Calculated properties

alpha-GeTe [R3m], +0.75% shear strain between [0001] and [1-100]
functional: HSE06
computed band-gap energy: 0.72 eV
observed: unstrained GeTe (R3m): optical gap = 0.5 eV

MgScHf [No. 129]
functional: PBEsol
resistivity ρ at 300 K: 35.7 μΩ-cm

Rb2PbCl6 [No. 164]
functional: PBEsol
C11: 29.00 GPa
C12: 10.20 GPa
C13: 3.18 GPa
C33: 12.60 GPa
C44: -0.35 GPa

Y2NiAg [No. 38], on the lattice of Y2PtAg
functional: HSE06
remark: without LO-TO splitting
top zone-centre optical mode: 175 cm^-1

Ga4TeS3H4 [No. 1]
functional: HSE06+D3(BJ)
hole effective mass (harmonic mean over directions): 0.317 m_e
G_Hill: 12.86 GPa
isotropic Young's modulus in the Voigt–Reuss–Hill (VRH) scheme: 31.22 GPa
maximum phonon frequency at Γ (simulation cell): 4291 cm^-1
Voigt-Reuss-Hill Poisson ratio ν_VRH: 0.214

Ga5AlP4As2 [No. 156], +2% uniaxial strain along [11-20], other dimensions held
functional: r²SCAN
lowest optical phonon frequency at Γ (imaginary shown as negative): 44.94 cm^-1

Ga3AlPN3 [No. 6]
functional: HSE06
mass density: 4.908 g cm⁻³
mean NN distance: 1.993 Å
a-axis lattice constant: 5.423 Å
b lattice parameter: 3.320 Å
unit-cell edge length c: 5.809 Å
β angle of the conventional unit cell: 90.44 degrees

ZnPb2HgS4 [No. 111], on the lattice of ZnCd2HgS4
functional: r²SCAN
lowest optical phonon frequency at Γ (imaginary shown as negative): -83.91 cm^-1

Ta2MoW5 [P-4m2]
functional: PBEsol+DMFT
maximum long-time d-shell magnetic moment in the paramagnetic phase: 0.070 μB
maximum equal-time d-shell moment: 1.718 μB
m*/m_band: 1.012

V3S2 [No. 139], at 3 GPa
functional: HSE06+D3(BJ)
computed band-gap energy: 0.00 eV

Al8P4As3Sb [No. 156]
functional: r²SCAN+rVV10
ΔEf: -0.58 eV atom⁻¹

Fe3PbGe2 [P-6m2], on the lattice of Fe3Sn2Pb
functional: r²SCAN+rVV10
magnetic moment per atom: 1.34 μ_B/atom